We ran r2SCAN+rVV10 on monoclinic SrSe$_{3}$ (P2$_{1}$, #4) and found that its volume is 28.5 Å³ per atom.
When trigonal CdIrAsO$_{6}$ (P$\bar{3}$1c, #163) is calculated with r2SCAN, the volume is 11.7 Å³ per atom.